gas-phase proton-transfer reaction WF₆ + HBr → WBrF₅ + HF by transition-state theory with Eckart tunneling on ωB97M-V//ωB97X-D3(BJ) (remark: this method missed its lab check on rates; part of the path wasn't followed, so the barrier may be higher) → base-10 logarithm of the limiting high-pressure rate constant k∞ in cm³ molecule⁻¹ s⁻¹ at 100 °C -28.8, base-10 logarithm of the limiting high-pressure rate constant k∞ in cm³ molecule⁻¹ s⁻¹ at 200 °C -25.4, base-10 logarithm of the limiting high-pressure rate constant k∞ in cm³ molecule⁻¹ s⁻¹ at 300 °C -23.1, base-10 logarithm of the limiting high-pressure rate constant k∞ in cm³ molecule⁻¹ s⁻¹ at 400 °C -21.5
protolytic cleavage of a ligand from RhCl₃ by (CH₃)₂NNH₂ yielding Rh(CH₃N(CH₃)NH)Cl₂ and HCl in the gas phase by transition-state theory with Eckart tunneling on ωB97M-V//ωB97X-D3(BJ) (remark: this method missed its lab check on rates; in ωB97M-V at 300 °C it's limited by collisions, so only an upper bound; a ground state's spin is unsure; overstated, as the saddle lies below the reactants) → base-10 logarithm of the limiting high-pressure rate constant k∞ in cm³ molecule⁻¹ s⁻¹ at 100 °C -9.5, base-10 logarithm of the limiting high-pressure rate constant k∞ in cm³ molecule⁻¹ s⁻¹ at 200 °C -9.4, base-10 logarithm of the limiting high-pressure rate constant k∞ in cm³ molecule⁻¹ s⁻¹ at 300 °C -9.4, base-10 logarithm of the limiting high-pressure rate constant k∞ in cm³ molecule⁻¹ s⁻¹ at 400 °C -9.4
the gas-phase protolysis MoO2Br2 + CH3SH → MoO2(CH3S)Br + HBr by transition-state theory with Eckart tunneling on r²SCAN-D4//ωB97X-D3(BJ) (remark: the same calculation in ωB97M-V missed its lab check on rates) → base-10 logarithm of the limiting high-pressure rate constant k∞ in cm³ molecule⁻¹ s⁻¹ at 100 °C -21.3, base-10 logarithm of the limiting high-pressure rate constant k∞ in cm³ molecule⁻¹ s⁻¹ at 200 °C -19.9, base-10 logarithm of the limiting high-pressure rate constant k∞ in cm³ molecule⁻¹ s⁻¹ at 300 °C -18.9, base-10 logarithm of the limiting high-pressure rate constant k∞ in cm³ molecule⁻¹ s⁻¹ at 400 °C -18.2
the gas-phase protolysis SiH3N(CH3)2 + PH3 → PH2SiH3 + HN(CH3)2 by transition-state theory with Eckart tunneling on CCSD(T)//ωB97X-D3(BJ) (remark: the same calculation in ωB97M-V missed its lab check on rates) → base-10 logarithm of the limiting high-pressure rate constant k∞ in cm³ molecule⁻¹ s⁻¹ at 100 °C -32.7, base-10 logarithm of the limiting high-pressure rate constant k∞ in cm³ molecule⁻¹ s⁻¹ at 200 °C -28.7, base-10 logarithm of the limiting high-pressure rate constant k∞ in cm³ molecule⁻¹ s⁻¹ at 300 °C -26.0, base-10 logarithm of the limiting high-pressure rate constant k∞ in cm³ molecule⁻¹ s⁻¹ at 400 °C -24.1
gas-phase abstraction W((CH3)3CN)2(N(CH3)2)2 + CH3 → W(CH3C(CH2)(CH3)N)((CH3)3CN)(N(CH3)2)2 + CH4 by transition-state theory with Eckart tunneling on PBE0-D3(BJ)//ωB97X-D3(BJ) (remark: not checked against measurements) → base-10 logarithm of the limiting high-pressure rate constant k∞ in cm³ molecule⁻¹ s⁻¹ at 100 °C -17.7, base-10 logarithm of the limiting high-pressure rate constant k∞ in cm³ molecule⁻¹ s⁻¹ at 200 °C -16.9, base-10 logarithm of the limiting high-pressure rate constant k∞ in cm³ molecule⁻¹ s⁻¹ at 300 °C -16.3, base-10 logarithm of the limiting high-pressure rate constant k∞ in cm³ molecule⁻¹ s⁻¹ at 400 °C -15.8
gas-phase ligand exchange Mo((CH3)3CN)2Cl2 + AlH3 → MoH((CH3)3CN)2Cl + AlH2Cl by transition-state theory with Eckart tunneling on PBE0-D3(BJ)//ωB97X-D3(BJ) (remark: not checked against measurements; in ωB97M-V at 300 °C it's limited by collisions, so only an upper bound; overstated, as the saddle lies below the reactants; the pair may be trapped as a complex) → base-10 logarithm of the limiting high-pressure rate constant k∞ in cm³ molecule⁻¹ s⁻¹ at 100 °C -9.4, base-10 logarithm of the limiting high-pressure rate constant k∞ in cm³ molecule⁻¹ s⁻¹ at 200 °C -9.3, base-10 logarithm of the limiting high-pressure rate constant k∞ in cm³ molecule⁻¹ s⁻¹ at 300 °C -9.3, base-10 logarithm of the limiting high-pressure rate constant k∞ in cm³ molecule⁻¹ s⁻¹ at 400 °C -9.2
the gas-phase abstraction GeH4 + CF3 → GeH3 + CHF3 by transition-state theory with Eckart tunneling on ωB97M-V//ωB97X-D3(BJ) → base-10 logarithm of the limiting high-pressure rate constant k∞ in cm³ molecule⁻¹ s⁻¹ at 100 °C -13.8, base-10 logarithm of the limiting high-pressure rate constant k∞ in cm³ molecule⁻¹ s⁻¹ at 200 °C -13.4, base-10 logarithm of the limiting high-pressure rate constant k∞ in cm³ molecule⁻¹ s⁻¹ at 300 °C -13.2, base-10 logarithm of the limiting high-pressure rate constant k∞ in cm³ molecule⁻¹ s⁻¹ at 400 °C -12.9
gas-phase proton-transfer reaction MoO₂(NH₂)Cl + NH₃ → MoO₂(NH₂)₂ + HCl by transition-state theory with Eckart tunneling on ωB97M-V//ωB97X-D3(BJ) (remark: this method missed its lab check on rates) → base-10 logarithm of the limiting high-pressure rate constant k∞ in cm³ molecule⁻¹ s⁻¹ at 100 °C -21.7, base-10 logarithm of the limiting high-pressure rate constant k∞ in cm³ molecule⁻¹ s⁻¹ at 200 °C -19.9, base-10 logarithm of the limiting high-pressure rate constant k∞ in cm³ molecule⁻¹ s⁻¹ at 300 °C -18.7, base-10 logarithm of the limiting high-pressure rate constant k∞ in cm³ molecule⁻¹ s⁻¹ at 400 °C -17.9